Ag2 Cr3 S8 Ta1 (Pmna) by r2SCAN => nearest neighbours (Cr–S) 2.41 Å, nearest neighbours (Ag–S) 2.42 Å, nearest neighbours (Ta–S) 2.45 Å
MnH2Te2 (C2/m) by r²SCAN+rVV10 => nearest neighbours (H–H) 0.75 Å, nearest neighbours (Mn–Te) 2.70 Å
MgCoSi3 (Cmmm) by r2SCAN => nearest neighbours (Co–Si) 2.21 Å, nearest neighbours (Mg–Co) 2.88 Å
GdPaMn4Si4 (P4/mmm) by r2SCAN => nearest neighbours (Si–Si) 2.36 Å, nearest neighbours (Mn–Si) 2.45 Å, nearest neighbours (Pa–Si) 3.04 Å, nearest neighbours (Gd–Si) 3.06 Å
Ge1 Mo1 Ti2 (P4/mmm) by r2SCAN => nearest neighbours (Ti–Mo) 2.73 Å, nearest neighbours (Ti–Ge) 2.74 Å
C14H8O3 (P21212) by r²SCAN+rVV10 => nearest neighbours (C–H) 1.08 Å, nearest neighbours (C–O) 1.20 Å, nearest neighbours (C–C) 1.38 Å
Ag1 O8 W2 Y1 (P1) by r2SCAN => nearest neighbours (W–O) 1.77 Å, nearest neighbours (Ag–O) 2.19 Å, nearest neighbours (Y–O) 2.25 Å
Sc11Ir4In9 (Cmmm) by r2SCAN => nearest neighbours (Sc–Ir) 2.63 Å, nearest neighbours (Ir–In) 2.92 Å, nearest neighbours (Sc–In) 3.02 Å